Computed values

MnAu2 (No. 139) by MACE-MPA-0 (machine-learned potential) (remark: without LO-TO splitting) => highest zone-center phonon frequency 160 cm⁻¹